monoclinic Ni2PrCaO6 (space group P21/m) by DFT-r2SCAN => modulus of rigidity 76 GPa, E 200 GPa